DFT results

With RPBE//rev-vdW-DF2, we obtain for the reaction Al(CH3CH(CH2)CH3)3Cl* → Al(CH3CH(CH2)CH3)3* + Cl* on Al/Sc-terminated Al3Sc(111) (remark: only an estimate, as no saddle converged) an activation energy (Ea) relative to the adsorbed reactant state of 0.29 eV. Calculations on the Σ3 (112)[1-10] symmetric tilt grain boundary in fluorite CoSi2 with PBEsol + Landauer transport (remark: the same calculation in r2SCAN missed its lab check on pure metals' clean boundaries) yield a resistance-area product of 1.63 fΩ m², a R̄ of 57.0 % and an areal Landauer conductance of 0.3506 ×10¹⁵ S/m².